Crystal; Space group; Case; Theory; Result
Y2CN2O2; P-3m1; +3% biaxial strain in the (0001) plane; r2SCAN meta-GGA; out-of-plane strain normal to (0001) -2.099 %
L10 VIr; P4/mmm; +1% (100) biaxial strain, out-of-plane dimension fixed; r2SCAN meta-GGA; "electronic DOS in a window of about ±0.2 eV centered on the Fermi energy 1.062 states/eV per atom; mean Fermi velocity ⟨v_F⟩ 4.496 10⁵ m/s; E(ε) − E(0) 5.990 meV atom⁻¹; mean biaxial stress (tension positive) 6.719 GPa"
beta-Sn; I41/amd; -; DFT (PBEsol); "in-plane ρλ product 8.027 10⁻¹⁶ Ω m²; product of resistivity and electron mean free path along the c direction 9.166 10⁻¹⁶ Ω m²"
Pd6Au2Mg3Cd; I4mm; -; DFT (PBEsol); electronic DOS in a window of about ±0.4 eV centered on the Fermi energy 0.297 states/eV per atom
HfNi2Si2; I4/mmm; -; MS0; E_f -0.64 eV per atom
Ta2MoSe4Te2; P3m1; -3.6% axial strain along [11-20] at fixed cross-section; rVV10; "electronic DOS in a window of about ±0.2 eV centered on the Fermi energy 0.637 states/eV per atom; stress along the uniaxial loading direction (positive for tension) -5.079 GPa"
LaCa4Mg; P4/mmm; -; SevenNet-0 (machine-learned potential); "G_Hill 7.38 GPa; Young's modulus (Voigt–Reuss–Hill average) 19.58 GPa; stiffness matrix element C11 27.20 GPa; stiffness matrix element C12 11.94 GPa; stiffness matrix element C13 16.21 GPa; stiffness matrix element C33 27.26 GPa"
SiS2; Pna21; +0.75% biaxial strain in the (001) plane; SCAN+rVV10; calculated energy gap 3.49 eV